Computed values

| Crystal | Space group | Case | Method | Atomic volume [Å³ per atom] |
|---|---|---|---|---|
| YNiMn | Pmma | - | PBEsol | 16.9 |
| Ba₂WAlO₆ | Fm3̄m | - | rSCAN | 12.4 |
| Sc₃AlO | Pm3̄m | -1.5% biaxial strain in the (111) plane | PBEsol | 16.0 |
| Ba3PbS4 | P4/mmm | - | r²SCAN | 31.5 |
| Hf₂ZrSe₄Te₂ | Cm | at 2 GPa | r2SCAN+D3(BJ) | 25.7 |
| InScGe₂O₇ | C2/m | C2 order with 67% unlike pairs | MACE-MPA-0 (machine-learned potential) | 13.2 |
| NaBa₂Sr₂B₃N₆ | Fmmm | - | SevenNet-l3i5 (machine-learned potential) | 16.8 |
| SrPb₄Te₂Se₃ | Cm | - | HSE06 | 32.0 |